r²SCAN+rVV10//rev-vdW-DF2 gives the Ni(CH3N(CH2)CH2CH2N(CH3)CH3)Cl2 adsorbate on the Al-terminated Ni2Al3(10-11) slab (remark: the same calculation in rev-vdW-DF2 missed its lab check) a formation energy (reference states: Ni(s), CH4(g), NH3(g), HCl(g), H2(g)) of 0.81 eV.
r²SCAN+rVV10 predicts that the etch step *Zn + *SH + HCl(g) → *Zn-Cl + H2S(g) (HCl turning SH into H2S; once the site has reacted with 1 HCl) on bare zinc-blende ZnS(110) (1.22 nm² cell) (remark: not checked against measurements; a better way to the gas may need less; the product is barely a minimum) has a reaction energy of the product desorption step of 0.17 eV.